Computed values

Formula  Symmetry  Case  Theory  Remark  Result
tetragonal TaTiCrRu  P4mm, tetragonal  -  DFT (LDA)  doubtful: it includes the strain energy of another functional's geometry  formation energy -0.31 eV per atom
cubic Ba$_2$GaSbO$_6$  Fm-3m, cubic  -  GW (G0W0 from r²SCAN)  -  calculated lowest direct bandgap 2.243 eV
monoclinic Ga$_2$BNP$_2$  Cm, monoclinic  -  DFT-r2SCAN  -  formation energy -0.39 eV per atom
triclinic ordered MgSiPSb$_{0.5}$As$_{0.5}$  P1, triclinic  -  MACE-MPA-0+D3(BJ) (machine-learned potential)  -  formation energy -0.27 eV per atom
tetragonal SrCa$_2$Au$_3$  P4/mmm, tetragonal  on the lattice of SrCa2Zn3  DFT-r2SCAN  -  phonon-limited in-plane resistivity ρ$_{ab}$ at 300 K 16.13 uOhm cm; phonon-limited resistivity along the c axis at 300 K 20.52 uOhm cm; EPC constant λ 0.453; mean free path l$_e$ of conduction electrons at 300 K 6.771 nm
tetragonal ordered Rb$_{0.5}$Na$_{0.5}$ZnP  P4mm, tetragonal  -  PET-OMat-S (machine-learned potential)  -  formation energy -0.39 eV per atom
rhombohedral YInSe$_2$  R-3m, rhombohedral  on the lattice of ScInSe2  DFT-PBEsol  -  average nearest-neighbor distance 2.855 Å; avg. NN distance at the Y site (6 neighbors) 2.789 Å
monoclinic Ca$_4$YScS$_6$  C2/m, monoclinic  on the lattice of Ca4YScSe6  DFT-HSE06  -  DOS within ~0.4 eV of E$_F$ 0.343 states/eV per atom